Calculated properties

- NiAu5Ag2 [I4/mmm]: PBEsol bulk modulus 163 GPa
- AlNiGe [F-43m]: r2SCAN bulk modulus 135 GPa
- Ti2SiMoC4 [C2/m]: r2SCAN bulk modulus 277 GPa
- CrCo3 [Pmmm]: PBEsol (remark: doubtful) bulk modulus 259 GPa
- Al3Co4V [P4/mmm]: MACE-MPA-0 (machine-learned potential) bulk modulus 179 GPa
- AlB3N4 [Cm]: GFN1-xTB (tight binding) (remark: doubtful: it relaxed to a cell whose proportions differ from the given one's by over 8%) bulk modulus 132 GPa
- NbS [P4/nmm]: SevenNet-0 (machine-learned potential) bulk modulus 80 GPa
- Ca2MnI6 [P-31m]: r2SCAN+rVV10 bulk modulus 14 GPa